Computed values

With HSE06-D3(BJ)//r2SCAN+rVV10, we obtain for the reaction O-AlMe2* + NH2 → O-AlMe(CH2)* + NH3 (hydrogen abstraction by a radical; following O-H* + AlMe3 → O-AlMe2* + CH4; the grafted Al is bonded to one O and one OH of the surface) on α-cristobalite SiO2(101) with 4.9 single silanols per nm² (1.63 nm² cell) (remark: not checked against measurements; depends by tenths of an eV on whether the radical is hydrogen-bonded; depends on whether the radical takes a hydrogen bond) an activation energy from the adsorbed state of 0.22 eV, a TS energy relative to isolated reactants of -0.10 eV, a reverse activation barrier E$_{a}$,r with respect to the adsorbed products of 0.67 eV and an effective barrier with desorption included (largest climb from any state to a later one along the reaction path) of 0.34 eV.

With r2SCAN+rVV10, we obtain for the reaction GeH3SiH3(g) → GeH3* + SiH3* (dissociative adsorption) at two neighbouring rebonded atoms at a step's foot (bare Si and bare Si) on otherwise hydrogen-covered silicon (001)-(2×1) surface with SB steps in the rebonded configuration (4.73 nm² supercell) (remark: this method missed its lab check on barriers) an activation energy from the adsorbed state of 0.20 eV, an E$_{TS}$ relative to separated reactants of -0.25 eV and an energetic span δE, max(E$_{j}$ − E$_{i}$) with state j after state i of 0.20 eV.